Simulation summary

Task: estimate the DD-PBE0 on HSE06 geometries result for Pt on Si's site in 4H-SiC (P63mc) (4H polytype, charge -2, spin 1, on the hexagonal site of Si, about C3v symmetry, nucleus: C with 3 Si at 1.82 to 1.83 Å and 1 Pt at 2.09 Å, 2.09 Å from the atom with the most spin, mean of 3 alike) (remark: the ground state is unsure).
Answer: A_iso(¹³C) 10.5 MHz, ¹³C anisotropic hyperfine parameter b (A∥ = a + 2b) 8.06 MHz and Voronoi spin population of the atom 0.206 electrons

Q: What does PBEsol on HSE06 geometries give for substitutional Ni in C (Fd-3m, No. 227) (charge 0, spin 1, about C3v symmetry, nucleus: C with 3 C at 1.51 Å and 1 Ni at 1.77 Å, 1.77 Å from the atom with the most spin)?
A: The A_iso(¹³C) is -5.56 MHz, the ¹³C anisotropic hyperfine parameter b (A∥ = a + 2b) is -0.40 MHz and the Voronoi spin population of the atom is -0.001 electrons.